{"formula": "orthorhombic Ti6TaIn5", "sg": "Cmmm", "case": "Sn_In (site 1 of 3), Sn doping level: 20%", "xc": "BEEF-vdW", "density of electronic states g(E) within roughly 0.4 eV on either side of the Fermi level [states/eV per atom]": 0.969}
{"formula": "monoclinic Nb3VB4", "sg": "Pc", "xc": "r2SCAN+D3(BJ)", "density of electronic states g(E) within roughly 0.4 eV on either side of the Fermi level [states/eV per atom]": 0.292}
{"formula": "orthorhombic Ti5In3", "sg": "Cmmm", "case": "Sn_In (next to 4 In and 8 Ti), site fraction 1/12", "xc": "WC", "density of electronic states g(E) within roughly 0.4 eV on either side of the Fermi level [states/eV per atom]": 1.250}
{"formula": "orthorhombic Pt5Al3", "sg": "Pbam", "case": "Co_Pt (next to 5 Al and 7 Pt), site fraction 1/20", "xc": "GGA-PBEsol", "density of electronic states g(E) within roughly 0.4 eV on either side of the Fermi level [states/eV per atom]": 0.297}
{"formula": "orthorhombic V15Co", "sg": "Cmmm", "case": "Va_V× (site 4 of 7), 32 atoms per supercell", "xc": "HISS", "density of electronic states g(E) within roughly 0.4 eV on either side of the Fermi level [states/eV per atom]": 0.884}
{"formula": "hexagonal TiCo6P4", "sg": "P-6m2", "case": "S_P (6-fold site), site fraction 1/12", "xc": "HSE06 hybrid DFT", "density of electronic states g(E) within roughly 0.4 eV on either side of the Fermi level [states/eV per atom]": 0.387}
{"formula": "orthorhombic Sc4BiTe2S", "sg": "Pmmm", "xc": "GGA-PBEsol", "density of electronic states g(E) within roughly 0.4 eV on either side of the Fermi level [states/eV per atom]": 0.585}
{"formula": "triclinic Sc2Mo2C3", "sg": "P-1", "xc": "r2SCAN meta-GGA", "density of electronic states g(E) within roughly 0.4 eV on either side of the Fermi level [states/eV per atom]": 0.365}
{"formula": "tetragonal TiPtAl5", "sg": "P4/mmm", "xc": "vdW-DF-cx", "density of electronic states g(E) within roughly 0.4 eV on either side of the Fermi level [states/eV per atom]": 0.493}
{"formula": "orthorhombic Sc4HfN5", "sg": "Immm", "xc": "TM", "density of electronic states g(E) within roughly 0.4 eV on either side of the Fermi level [states/eV per atom]": 0.140}
{"formula": "Hf2Ni9As", "sg": "P4/mmm", "case": "Nb substituting for Hf, 1 in 8", "xc": "GGA-PBEsol", "density of electronic states g(E) within roughly 0.4 eV on either side of the Fermi level [states/eV per atom]": 0.454}
{"formula": "tetragonal IrCu2Al9", "sg": "P4/mmm", "case": "Vac_Cu×, 48 atoms per supercell", "xc": "r2SCAN-L", "density of electronic states g(E) within roughly 0.4 eV on either side of the Fermi level [states/eV per atom]": 0.335}